First-principles data

Task: estimate the ωB97X-D3(BJ) result for gaseous PtBr(CO)2⁺ (singlet, cation of: bromodicarbonylplatinum).
Answer: Hirshfeld charge q(Pt) 0.53 e, Hirshfeld charge q(Br) 0.00 e, lowest Hirshfeld charge on any carbonyl ligand 0.22 e and max. signed Hirshfeld charge on one CO ligand 0.25 e

Task: estimate the ωB97X-D3(BJ) result for gaseous PtS2⁻ (doublet, anion of: platinum disulfide).
Answer: Hirshfeld charge q(Pt) -0.11 e, lowest Hirshfeld partial charge on any S atom -0.45 e, maximum S partial atomic charge (Hirshfeld) -0.44 e, Hirshfeld spin on Pt 0.49, minimum Hirshfeld spin population on any S atom -0.29 and maximum Hirshfeld spin population on a single S atom 0.80

Q: What does ωB97X-D3(BJ) give for gaseous PtO3⁻ (doublet, anion of: platinum trioxide)?
A: The Hirshfeld charge q(Pt) is 0.47 e, the lowest Hirshfeld partial charge on any O atom is -0.52 e, the maximum O partial atomic charge (Hirshfeld) is -0.42 e, the Hirshfeld spin on Pt is 0.39, the minimum Hirshfeld spin population on any O atom is 0.06 and the maximum Hirshfeld spin population on a single O atom is 0.50.

Task: estimate the ωB97X-D3(BJ) result for gaseous Pt(O2CH)2⁺ (doublet, cation of: bis(formato)platinum).
Answer: Hirshfeld charge q(Pt) 0.81 e, Hirshfeld charge on each formato ligand 0.10 e, Hirshfeld spin on Pt 0.76 and Hirshfeld spin population on each formato ligand 0.12

Q: What does ωB97X-D3(BJ) give for gaseous PtCl(CO)⁻ (singlet, anion of: carbonylchloroplatinum)?
A: The Hirshfeld charge q(Pt) is -0.20 e, the Hirshfeld charge q(Cl) is -0.49 e and the Hirshfeld partial charge on the carbonyl (CO) ligand is -0.31 e.